Y5BSe4 in I4/m | r2SCAN | partial DOS of Y 4d states at E_F per eV and Y atom: 0.51 | partial DOS of B 2p states at E_F per eV and B atom: 0.14 | partial DOS of Se 4p states at E_F per eV and Se atom: 0.052